H-terminated Si(100)-(2×1) with one H per dimer atom, reaction Si-H* + SiPh(OMe)3 → Si-SiPh(OMe)2* + MeOH (ligand exchange on a hydrogen-ended surface), cell cross-section 1.18 nm² parallel to the surface / r2SCAN+rVV10 / Si-Si bond length of the newly formed bond in the product 2.35 Å
otherwise H-covered 4H-SiC(000-1) with bilayer steps, reaction SiCl2(g) → SiCl2* (addition to dangling bonds; the Si atom bridges the two sites) at an atom of a step's edge and a top atom bonded to it (bare Si and bare C), 2.62 nm² cell / r2SCAN+rVV10 / Si-Si bond length of the newly formed bond in the product 2.28 Å / formed Si-C bond length in the final state (FS) 1.85 Å
fully strained Si0.5Ge0.5(001)-(2×1) on the Si lattice, Cl-covered, in-plane strain −2.0%, reaction SiCl2(g) + Cl* → SiCl3* (insertion in a surface bond) at a surface Si atom, cell cross-section 2.36 nm² parallel to the surface / r2SCAN+rVV10 (remark: one random arrangement of the alloy) / Si-Si bond length of the newly formed bond in the product 2.34 Å / formed Si-Cl bond length in the final state (FS) 2.05 Å